Simulation summary

cubic NaAuSb (F-43m, No. 216) was studied in r2SCAN, where its total magnetic moment per atom equals 0.00 μ_B/atom.
Within r2SCAN, monoclinic Cu2ZnGeTeSe3 (Cm, No. 8) is found to have a total magnetic moment per atom of 0.00 μ_B/atom.
Within r²SCAN+rVV10, hexagonal LiNb2B6 (P6/mmm, No. 191) is found to have a total magnetic moment per atom of 0.00 μ_B/atom.
Within r²SCAN+rVV10, monoclinic ZnSnSbP (Cc, No. 9) is found to have a total magnetic moment per atom of 0.00 μ_B/atom.
monoclinic Rb3FeO3 (C2/m, No. 12) was studied in r²SCAN+U, where its total magnetic moment per atom equals 0.00 μ_B/atom.
Within r²SCAN+U, CrTiO4(SO4) (P3) is found to have a total magnetic moment per atom of 0.00 μ_B/atom.
Within r²SCAN+U, Ni2FeSbO6 (R3) is found to have a total magnetic moment per atom of 0.00 μ_B/atom.
Within r²SCAN+rVV10, CsBi3Se5 (Pnma) is found to have a total magnetic moment per atom of 0.00 μ_B/atom.